Calculations on CrO<sub>5</sub>Se [P-1] with DFT (r2SCAN) yield a specific heat at constant volume at 298 K of 0.589 kJ/(kg K).
Calculations on CdAg<sub>2</sub>GeS<sub>4</sub> [Pna2<sub>1</sub>] with DFT (r2SCAN) yield a specific heat at constant volume at 298 K of 0.347 kJ/(kg K).
Calculations on ZrSe<sub>2</sub>S [P2<sub>1</sub>/m] with r²SCAN+rVV10 yield a specific heat at constant volume at 298 K of 0.328 kJ/(kg K).
Calculations on CaSrBa<sub>2</sub>O<sub>4</sub> [P2/m] with DFT (r2SCAN) yield a specific heat at constant volume at 298 K of 0.391 kJ/(kg K).
Calculations on BaAgP [P63/mmc] with r²SCAN+rVV10 yield a specific heat at constant volume at 298 K of 0.260 kJ/(kg K).
Calculations on Co<sub>2</sub>Cs<sub>3</sub>F<sub>9</sub> [C2/c] with r²SCAN+U yield a specific heat at constant volume at 298 K of 0.449 kJ/(kg K).
Calculations on RhSO<sub>4</sub>F [P-1] with DFT (r2SCAN) yield a specific heat at constant volume at 298 K of 0.522 kJ/(kg K).
Calculations on CaMg(AsO4)F [C2/c] with DFT (r2SCAN) yield a specific heat at constant volume at 298 K of 0.669 kJ/(kg K).
Calculations on CaOHCl [P6<sub>3</sub>mc] with DFT (r2SCAN) yield a specific heat at constant volume at 298 K of 0.806 kJ/(kg K).
With DFT (r2SCAN), we obtain for Mg2Co3CrS8 [R-3m] a specific heat at constant volume at 298 K of 0.562 kJ/(kg K).
With r²SCAN+rVV10, we obtain for BeK<sub>4</sub>As<sub>2</sub> [R-3m] a specific heat at constant volume at 298 K of 0.516 kJ/(kg K).
With r²SCAN+rVV10, we obtain for Al<sub>2</sub>GaBiS<sub>6</sub> [C2/c] a specific heat at constant volume at 298 K of 0.417 kJ/(kg K).
Calculations on CuInO<sub>5</sub>P [Pnma] with DFT (r2SCAN) yield a specific heat at constant volume at 298 K of 0.480 kJ/(kg K).
Calculations on TiCu<sub>2</sub>Se<sub>3</sub> [C2/m] with DFT (r2SCAN) yield a specific heat at constant volume at 298 K of 0.343 kJ/(kg K).
Calculations on V<sub>5</sub>Tl<sub>3</sub>O<sub>14</sub> [P31m] with DFT (r2SCAN) yield a specific heat at constant volume at 298 K of 0.382 kJ/(kg K).
Calculations on RbOH [Cmc2<sub>1</sub>] with DFT (r2SCAN) yield a specific heat at constant volume at 298 K of 0.518 kJ/(kg K).